DFT results

1. freestanding (100)-oriented Hf0.5Zr0.5O2 thin film 2 cation layers thick, cut from the ferroelectric orthorhombic Pca2_1 phase, polar axis c, Hf and Zr in alternate planes, with 2 H2O taken up on each face per 26 Å² cell: one-shot HSE06 on r2SCAN+rVV10 orbitals and geometries (remark: this method missed its lab check; sensitive to the arrangement of H; the k-mesh can miss a band edge) ionisation energy (from the bulk band edge, polarization's positive face) 6.77 eV, ionisation energy (from the bulk band edge, polarization's negative face) 6.94 eV
2. vacuum-separated ZrO2 (010) slab containing 6 cation layers and constructed from the monoclinic structure (space group P21/c), with 1 × (3 O replaced by 2 N) on each face per 27 Å² cell: r2SCAN+rVV10 (remark: the same calculation in HSE06 missed its lab check; the k-mesh can miss a band edge) ionisation energy (from the bulk band edge, mean of both faces) 8.08 eV
3. vacuum-separated HfO2 (011) slab containing 8 cation layers and constructed from the monoclinic structure (space group P21/c), at +1.5% biaxial strain, bare: one-shot HSE06 on r2SCAN+rVV10 orbitals and geometries (remark: this method missed its lab check; the k-mesh can miss a band edge) ionisation energy (from the bulk band edge, mean of both faces) 6.98 eV